Calculated properties

## SrPd3AgAu (P-6m2)
r2SCAN results
NN Pd–Ag separation: 2.75 angstrom
NN Pd–Au separation: 2.75 angstrom
NN Sr–Ag separation: 3.18 angstrom